| compound | space group | theory | result |
|---|---|---|---|
| LaCo₃B | Imma, No. 74 | r²SCAN | nearest neighbours (Co–B) 2.06 Å; nearest neighbours (La–B) 2.88 Å |
| Fe₅GeB₂ | I4/mcm, No. 140 | r²SCAN | nearest neighbours (B–B) 1.87 Å; nearest neighbours (Fe–B) 2.14 Å; nearest neighbours (Fe–Ge) 2.41 Å |
| Nb₂RuIr₃ | Cmmm, No. 65 | r²SCAN | nearest neighbours (Nb–Ir) 2.69 Å; nearest neighbours (Nb–Ru) 2.69 Å |
| Sr₃Mn₂TcO₉ | P3̄m1, No. 164 | r2SCAN+U | nearest neighbours (Mn–O) 1.92 Å; nearest neighbours (Tc–O) 1.92 Å; nearest neighbours (Sr–O) 2.70 Å |